Computed values

GGA-PBEsol gives YCd$_{2}$PO$_{6}$ in #148 (remark: without LO-TO splitting) an ω$_{max}$(Γ) of 785 1/cm.
EAM (force field) gives CoCuPt$_{8}$ in #65 (remark: without LO-TO splitting) an ω$_{max}$(Γ) of 226 1/cm.
HSE gives ordered Hg$_{0.25}$Mg$_{0.75}$S$_{0.75}$Se$_{0.25}$ in #160 (remark: without LO-TO splitting) an ω$_{max}$(Γ) of 388 1/cm.
r²SCAN gives BeHg3Te4 in P3m1 (remark: without LO-TO splitting) an ω$_{max}$(Γ) of 449 1/cm.
MACE-MPA-0 (machine-learned potential) predicts that KFePb2O6 in R3 (remark: not the ground state; doubtful: it relaxed to a cell whose proportions differ from the given one's by over 8%; without LO-TO splitting) has an ω$_{max}$(Γ) of 546 1/cm.
GGA-PBEsol gives ordered Mg$_{0.5}$Hg$_{0.5}$O in #59 (remark: without LO-TO splitting) an ω$_{max}$(Γ) of 576 1/cm.
r²SCAN predicts that Ba$_{4}$BiAsO$_{8}$ in #65 (with the lattice vectors of Ba$_{4}$BiSbO$_{8}$) (remark: without LO-TO splitting) has an ω$_{max}$(Γ) of 597 1/cm.
r²SCAN predicts that Cd3HgSTe3 in P3m1 (remark: without LO-TO splitting) has an ω$_{max}$(Γ) of 264 1/cm.
r²SCAN predicts that VGeBi in I4mm (remark: without LO-TO splitting) has an ω$_{max}$(Γ) of 243 1/cm.
r²SCAN gives ZrAl3-type Pd$_{3}$In (+2% strain applied along the [001] axis) (remark: without LO-TO splitting) an ω$_{max}$(Γ) of 197 1/cm.
Experimentally, unstrained HfSe3 (P21/m) has a highest zone-centre phonon of 295 cm⁻¹ (298 K, Ag mode, Raman). r²SCAN+D3(BJ) predicts that hafnium triselenide in #11 ([100], [010] shear strain component = +2.25%) (remark: without LO-TO splitting) has an ω$_{max}$(Γ) of 294 1/cm.
PET-OMAD-S (machine-learned potential) predicts that HfPdSi in #62 (remark: without LO-TO splitting) has an ω$_{max}$(Γ) of 359 1/cm.
HSE03 gives LaNiGa$_{5}$ in #123 (remark: without LO-TO splitting) an ω$_{max}$(Γ) of 216 1/cm.
PET-MAD-S 1.6 (machine-learned potential) gives antiperovskite Sc3InN in Pm-3m (remark: without LO-TO splitting) an ω$_{max}$(Γ) of 450 1/cm.
PET-MAD-S 1.6 (machine-learned potential) gives ordered Mg$_{0.25}$Cd$_{0.25}$Zn$_{0.5}$Te in #160 (remark: without LO-TO splitting) an ω$_{max}$(Γ) of 285 1/cm.
GGA-PBEsol gives lithium orthoniobate in #139 (+0.75% isotropic strain within the (110) plane) (remark: without LO-TO splitting) an ω$_{max}$(Γ) of 681 1/cm.